Simulation summary

Task: estimate the LDA result for Ag₂Zn₂In₂Se₃S₃ (No. 1) (remark: doubtful: it includes the strain energy of another functional's geometry).
Answer: energy of mixing from AgZnInS3 and AgZnInSe3 in the Cm structure 4.352 meV/atom